| Formula | Functional | Remark | Result |
|---|---|---|---|
| orthorhombic PdGe(101) on top of hexagonal Sr(10-10) | r2SCAN+rVV10 | - | work of separation 2.22 J/m²; shortest distance across 2.87 Å; contact potential 2.25 eV |
| Sb(0001) on BN(110) (zinc blende structure) | r2SCAN+rVV10 | this method failed its lab check | work of separation 0.28 J/m²; work of adhesion (at most twice the metal's surface energy) 0.28 J/m² |
| hexagonal Re(0001) on top of orthorhombic AlInN2(010) [wurtzite (10-10)] | r2SCAN+rVV10 | this method failed a lab check: work of separation | work of separation 2.69 J/m² |
| Pnma SrV2O6(100) on R-3m Sr2NI(0001) | r2SCAN+rVV10 | - | work of separation 0.55 J/m²; shortest distance across 2.46 Å; interface dipole 0.76 eV |
| β-DyH2(111) on top of cubic LaSn3(111) | r2SCAN+rVV10 | - | work of separation 1.30 J/m²; shortest distance across 2.52 Å; contact potential -0.84 eV |
| Pnma SnS(100) on C2/m As2Te3(001) | r2SCAN+rVV10 | - | work of separation 0.36 J/m²; shortest distance across 3.30 Å; interface dipole -0.21 eV |
| R-3m As(0001) on P63/mmc Hf(0001) | r2SCAN+rVV10 | - | work of separation 1.96 J/m²; shortest distance across 2.63 Å; contact potential -0.30 eV |
| I4/mmm Hf3Te2(001) on R-3 ZnGeO3(0001) | r2SCAN+rVV10 | this method failed a lab check: work of separation | work of separation 0.51 J/m² |
| bilayer PdSeO3 | r2SCAN+rVV10 | - | work of separation 0.404 J/m²; shear stiffness 40.4 GPa/nm; gap between the layers' outermost nuclei 2.088 Å |
| hexagonal Cr2AlC(0001) on top of orthorhombic PbBi2S4(100) | r2SCAN+rVV10 | this method failed a lab check: work of separation | work of separation 3.11 J/m² |
| α-B6O(01-12) on top of orthorhombic InGaN2(010) [wurtzite (10-10)] | r2SCAN+rVV10 | - | work of separation 3.11 J/m²; shortest distance across 1.46 Å; interface dipole 0.64 eV |
| I-42m Cu2CdGeSe4(001) on P4/nmm LaOF(001) | r2SCAN+rVV10 | - | work of separation 0.57 J/m²; shortest distance across 2.24 Å; interface dipole -0.01 eV |